Calculated properties

When a surface Mo atom (bonded to 10 Mo, and to O of the adsorbate; level with the adsorbate-free surface's top heavy atom; one of 2 alike) beside reacted SOCl2 (split into S (on Mo), O (on Mo) and 2 × Cl (on Mo)) on adsorbate-free Mo (110) facet (adsorbate coverage of 0.89 per nm²) is calculated with RPBE ΔSCF on r2SCAN+rVV10 geometries (remark: other products may be lower), the Mo 3d5/2 binding energy (referenced to the Fermi level, calibrated to one measured line) is 227.84 eV and the ΔBE(Mo 3d5/2) vs. the substrate peak is -0.06 eV.